First-principles data

Calculations on a neutral V_Rh center (4-fold site) in Ti2FeRh5B2 (titanium iron rhodium boride) in P4/mbm (40-atom supercell, elemental reference states) with PET-OMat-S (machine-learned potential) yield a formation energy E_f of 2.06 eV. Calculations on a neutral Sb-on-P antisite (site 5 of 7) in In7GaP7Sb in Cm (32-atom cell, from the pure elements) with SG4 (remark: doubtful: it includes the strain energy of another functional's geometry) yield a formation energy E_f of 0.65 eV. Calculations on a neutral V_Mg center (9-fold site) in Mg-Pd-Sn compound Mg8Pd2Sn3 in Cmmm (26-atom supercell, elemental reference states) with GGA-PBEsol yield a formation energy E_f of 0.74 eV. Calculations on a neutral O vacancy (site 1 of 4) in LiGaAs2O7 in C2 (33-atom cell, from the pure elements) with SevenNet-0+D3(BJ) (machine-learned potential) yield a formation energy E_f of 2.83 eV.